* C_i near the nitrided SiO<sub>2</sub>/4H-SiC(11-20) interface, 0.9 Å into the amorphous SiO2 from interface 2, bonded to 1 N at charge +2, bonded to 1 H + 1 O + 2 Si at charge -2, Fermi level at the VBM of 4H-SiC, against graphite: DFT-r2SCAN (remark: one site in one model; not checked against measurements) ΔE<sub>f</sub>, charge state +2 5.08 eV, ΔE<sub>f</sub>, charge state +1 4.59 eV, ΔE<sub>f</sub>, charge state 0 4.54 eV